With HSE06, we obtain for a strontium-on-calcium substitution in Ca₂LaIn₉ (P4/mmm, no. 123) (1 in 4) a substitution energy of 0.1 eV.

With HSE06, we obtain for a (010)-oriented surface of Ag₂GeSTe₂ (Cmc2₁, no. 36) (10.9 Å film) a surface energy γ of 0.2 J/m².

Calculations on the (101) surface of CoAuSn4 (P4/mmm) (14.8 Å film) with HSE06 yield a computed VBM–CBM gap of 0.0 eV.

With r2SCAN+rVV10, we obtain for In substituting for Ca in Ca2CoTeO6 (P21/c) (1 in 8) (remark: doubtful: it includes the strain energy of another functional's geometry) a substitution energy of 5.0 eV.

With PBEsol, we obtain for Nb₆TaMo (Cmcm, no. 63) a DOS within ~0.4 eV of EF of 1.223 states/eV per atom and a formation energy referenced to the I4/mmm phases of Nb₃Mo and Nb₃Ta of 1.711 meV/atom.

With r2SCAN+SOC, we obtain for a (110)-oriented surface of CaAuGa (C2/m, no. 12) (7.8 Å film) (remark: doubtful: it includes the strain energy of another functional's geometry) a surface energy γ of 1.2 J/m².

Calculations on MgAuSb (F4̄3m, no. 216) with HSE06 (remark: doubtful: it includes the strain energy of another functional's geometry) yield an E_f of -0.5 eV/atom.

Calculations on an oxygen-on-carbon substitution (site 2 of 4) in NbTi₅C₆ (P2/m, no. 10) (1 in 24) with r2SCAN yield a substitution energy of -4.1 eV.

With PBEsol, we obtain for a lead-on-silver substitution (site 6 of 7) in Pd₅Ag₇Sn₃Sb (Pm, no. 6) (1 in 14) a substitution energy of 0.7 eV.

With PET-OMAD-S (machine-learned potential), we obtain for Pd substituting for Ir in Hf2IrAl3 (P63/mmc) (1 in 6) a substitution energy of 0.4 eV.

With WC, we obtain for BaLaZrTiN₅ (I4/mmm, no. 139) a DOS within ~0.4 eV of EF of 0.536 states/eV per atom.

With sX-LDA, we obtain for Si substituting for Cu in 2H-YCuO2 (P63/mmc) (1 in 8) a computed occupied-unoccupied gap of 0.782 eV, a M_tot per cell of 1 μ_B and a maximum site-projected spin moment of 0.130 μ_B.

With HSE12s, we obtain for a (100)-oriented surface of Co₃PtNi₂ (C2/m, no. 12) (11.4 Å film) a computed VBM–CBM gap of 0.0 eV.

With PET-OMAD-S (machine-learned potential), we obtain for a neutral vacant tungsten site (site 3 of 3) in V₂W₃CN₄ (P3m1, no. 156) (40-atom cell, from the pure elements) an E_form of -1.1 eV.

With LDA, we obtain for Cd₃Zn₃S₄Se₂ (C2, no. 5) a hole eff. mass (directional harmonic avg.) of 0.227 m_0.

Calculations on a neutral vacant aluminum site in Pt₅AlSn (P4/mmm, no. 123) (28-atom cell) with PBEsol yield a DOS within ~0.4 eV of EF of 0.698 states/eV per atom.